vdW-DF2 run on MgCd3Zn2Se6 (P1) finished: formation energy per atom = -0.80 eV atom⁻¹
hybrid DFT (HSE06) run on TiRu₃ (Pm-3m, no. 221) finished: formation energy per atom = -0.22 eV atom⁻¹